Computed values

Compound  Symmetry  System  Functional  Remark  ZPL (e⁻ capture at q = +1) [eV]  Structural relaxation energy after a defect of charge +1 captures an electron [eV]  Average phonon energy for electron capture in charge state +1 [meV]  Huang–Rhys factor (lower bound) for electron capture in the +1 charge state  Classical NMP barrier (e⁻ capture, initial charge state +1) [eV]
Sb2S3  P-1  sulfur-on-antimony antisite defect, atomic position 2i: 0.06, 0.14, 0.15  r²SCAN+rVV10 with HSE06 band edges  further charges may be stable  1.23  0.82  17  48.2  0.05